surface reaction Ni(CH2CHCH2)2_ad → Ni(CH2CHCH2)(CH2CCH2)_ad + H_ad on Si-terminated NiSi2(111) in the presence of 7.8 coadsorbed Cl per nm², 1.15 nm² of surface per periodic cell by harmonic transition-state theory on r2SCAN+rVV10//rev-vdW-DF2 (remark: the same calculation in rev-vdW-DF2 missed its lab check on clean surfaces' barriers; the surface itself rearranges; the layer rearranges into a higher form than its reference, and a lower one may exist; may be too fast, as any rise to the separated fragments isn't counted) → log10 of the reaction probability per collision from the gas (300 °C, if the layer doesn't block it) -21.0
α-cristobalite SiO2(101) with 4.9 single silanols per nm², reaction O-H* + ZnMe2 → O-ZnMe* + CH4 (first ligand exchange), 1.63 nm² cell by r2SCAN+rVV10 → calculated gap of the thin slab with its surface states (before the step) 6.71 eV, calculated gap of the thin slab with its surface states (at the transition state) 5.13 eV, calculated gap of the thin slab with its surface states (after the step, with any gaseous product gone) 5.79 eV